Calculated properties

tetragonal strontium molybdate, (001) facet, 6.1 Å thick film / PBE0@PBE / electron affinity χ 2.3 eV
CoCuAl (space group F-43m) / LDA / D(E) averaged from about 0.4 eV below to about 0.4 eV above E<sub>F</sub> 1.083 states/eV per atom / largest atomic spin magnetic moment 0.000 μ_B